ωB97M-V//r2SCAN+rVV10 gives HfCl4/bixbyite-In2O3(111) (clean surface) (coverage 0.56 per nm², reacted: split into HfCl3 (on In and O) and Cl (on In), 1 Hf-Cl bond opened) (remark: not checked against measurements; other products may be lower) a reactive adsorption energy from the gas (negative if exothermic) of -3.80 eV.

rev-vdW-DF2//r2SCAN+rVV10 predicts that trifluoroacetylacetone (enol) adsorbed on Si(100)-(2×1), with one OH and one H on each dimer, and every OH on the same side of the row (coverage 0.85 per nm², reacted: 1 of its O on 1 Si, 1 of its C on 1 Si, inserted into a surface bond, and in the surface 1 Si-Si bond opened) (remark: not checked against measurements; other products may be lower) has a reactive adsorption energy from the gas (negative if exothermic) of -0.98 eV.

r2SCAN+rVV10 predicts that acetic acid adsorbed on bare θ-TaN(0001), ending in Ta (coverage 1.12 per nm², reacted: split into C2H3O (on Ta), O (on Ta) and H (on Ta), 1 C-O and 1 O-H bonds opened) (remark: this method missed its lab check; the surface is metastable, as it has a lower form; other products may be lower) has a reactive adsorption energy from the gas (negative if exothermic) of -7.56 eV.

rev-vdW-DF2//r2SCAN+rVV10 gives Hf(NEtMe)4 adsorbed on β-Si3N4(0001) with 6.0 OH and 6.0 NH per nm² (coverage 0.67 per nm², reacted: HfC12H33N4 (with H from the surface, on O)) (remark: not checked against measurements; the surface is metastable, as it has a lower form; other products may be lower) a reactive adsorption energy from the gas (negative if exothermic) of -1.74 eV.

vdW-DF2 gives COS on clean Rh(111) (coverage 1.01 per nm², reacted: split into CO (on Rh) and S (on Rh), 1 S-C bond opened) (remark: the same calculation in r2SCAN+rVV10 missed its lab check; other products may be lower) a reactive adsorption energy from the gas (negative if exothermic) of -2.77 eV.

ωB97M-V//r2SCAN+rVV10 gives SiMe2Cl2 adsorbed on bare anatase TiO2(101) (coverage 0.86 per nm², reacted: split into SiC2H6Cl (on O and Ti) and Cl (on Ti), 1 Si-Cl bond opened) (remark: not checked against measurements; other products may be lower) a reactive adsorption energy from the gas (negative if exothermic) of -1.57 eV.

vdW-DF2 predicts that HexSH adsorbed on bare Co(0001) (coverage 0.68 per nm², reacted: split into C6H13S (on Co) and H (on Co), 1 S-H bond opened) (remark: the same calculation in r2SCAN+rVV10 missed its lab check; other products may be lower) has a reactive adsorption energy from the gas (negative if exothermic) of -1.57 eV.

rev-vdW-DF2//r2SCAN+rVV10 predicts that GaMe3 adsorbed on Si0.5Ge0.5(100)-(2×1), with one Cl on each dimer atom (coverage 0.82 per nm², reacted: split into GaC2H6Cl (with Cl from the surface, on Cl) and CH3 (on Ge), 1 Ga-C bond opened) (remark: not checked against measurements; one random arrangement of the alloy; other products may be lower) has a reactive adsorption energy from the gas (negative if exothermic) of -1.19 eV.

rev-vdW-DF2//r2SCAN+rVV10 gives acetylacetone (enol) adsorbed on hydroxylated monoclinic HfO2(-111), with 2.3 terminal OH, 2.3 bridging OH and 2.3 H2O per nm² (coverage 0.76 per nm², reacted: split into C5H7O2 (on Hf) and H (on O), 1 O-H bond opened) (remark: not checked against measurements; other products may be lower) a reactive adsorption energy from the gas (negative if exothermic) of -1.11 eV.

r2SCAN+rVV10 gives SiH2Cl2 adsorbed at the bare (0001) face of α-Al2O3 (coverage 0.73 per nm², reacted: split into SiH2 (on O) and 2 × Cl (on Al), 2 Si-Cl bonds opened) (remark: not checked against measurements; other products may be lower) a reactive adsorption energy from the gas (negative if exothermic) of -3.14 eV.

r2SCAN+rVV10 predicts that NH on an a-SiO2 surface with an OH density of 4.1 nm⁻² (coverage 0.69 per nm², reacted: NH2 (with H from the surface, on O)) (remark: this method missed its lab check; one small patch, and a learned potential made the glass; the surface is metastable, as it has a lower form; other products may be lower) has a reactive adsorption energy from the gas (negative if exothermic) of -1.95 eV.

HSE06-D3//r2SCAN+rVV10 gives AlMe3 adsorbed on GaAs(100)-(2×2), ending in As-S pairs (coverage 0.78 per nm², reacted: split into AlC2H6 (on As and S) and CH3 (on As), 1 Al-C bond opened) (remark: not checked against measurements; counts from the monomer, though the vapour can be largely dimers; other products may be lower) a reactive adsorption energy from the gas (negative if exothermic) of -1.87 eV.

ωB97M-V//r2SCAN+rVV10 gives AlMe3 adsorbed on bare Ge(111), with adatoms and rest atoms (2×2) (coverage 0.60 per nm², reacted: split into AlC2H6 (on Ge) and CH3 (on Ge), 1 Al-C bond opened) (remark: the same calculation in r2SCAN+rVV10 missed its lab check; counts from the monomer, though the vapour can be largely dimers; other products may be lower) a reactive adsorption energy from the gas (negative if exothermic) of -1.94 eV.

rev-vdW-DF2 predicts that InMe3 adsorbed on bare TiN(111), ending in Ti (coverage 1.08 per nm², reacted: split into InCH3 (on Ti) and 2 × CH3 (on Ti), 2 In-C bonds opened) (remark: the same calculation in r2SCAN+rVV10 missed its lab check; the program warned about an electronic state; may include a change of the slab's magnetic state) has a reactive adsorption energy from the gas (negative if exothermic) of -5.77 eV.

rev-vdW-DF2//r2SCAN+rVV10 gives atomic O adsorbed on 4H-SiC(000-1), with one H on each top C atom (coverage 1.02 per nm², reacted: OH (with H from the surface, on C)) (remark: not checked against measurements; other products may be lower) a reactive adsorption energy from the gas (negative if exothermic) of -4.21 eV.

vdW-DF2 predicts that H2O2 on clean Mo(110) (coverage 0.89 per nm², reacted: split into 2 × OH (on Mo), 1 O-O bond opened) (remark: the same calculation in r2SCAN+rVV10 missed its lab check) has a reactive adsorption energy from the gas (negative if exothermic) of -6.08 eV.